Calculated properties

Compound & Symmetry & System & Method & Result \\
\hline
ordered GaTe0.5S0.5 & Fmmm, #69 & - & DFT (r2SCAN) & volume per atom 25.5 Å^3/atom \\
AuCu3-type LuGa3 & - & - & rev-vdW-DF2 & bulk modulus B0 71 GPa \\
LaOs4Sb12 & Im-3 & - & r²SCAN+SOC & volume per atom 24.2 Å^3/atom \\
MnCo4Ni3 & P-4m2 & +1% uniaxial strain along [001] & DFT (PBE) & mean transverse normal strain -0.350 % \\
AuZn3 & Pm-3m & on the lattice of AuCu3 & DFT (PBEsol) & average distance from each atom to its closest neighbor 2.626 Å; average nearest-neighbor distance at the 12-coordinate Zn site 2.626 Å \\
Ti4AlGeC2 & P-6m2 & - & SCAN & DOS near EF (about ±0.2 eV) 0.357 states/eV per atom \\
ordered GeTe0.5Se0.5 & R3m, #160 & (0001) in-plane biaxial strain of -3%, no out-of-plane cell relaxation & PBE0 & calculated smallest direct gap 0.831 eV \\
CoBi2TiO6 & C2/c & - & PBE+U & largest single-site spin moment (m_max) 2.710 Bohr magnetons \\